Computed values

| Crystal | Case | Theory | Remark | Ru 3d5/2 BE (vs. EF, one-point calibration to experiment) [eV] | Ru 3d5/2 chemical shift referenced to the substrate's own Ru 3d5/2 line [eV] |
|---|---|---|---|---|---|
| Ru(0001)-(1×1)-H with H in all fcc hollows | surface Ru atom (bonded to 3 H and 9 Ru, and to C of the adsorbate; 0.3 Å above the adsorbate-free surface's top heavy atom) beside intact adsorbed CF3, adsorbed at a surface density of 0.99 × 10¹⁴ per cm² | RPBE ΔSCF on r2SCAN+rVV10 geometries | its lab check passed, but had no case like this; at best metastable, as a reacted form is lower | 279.94 | -0.06 |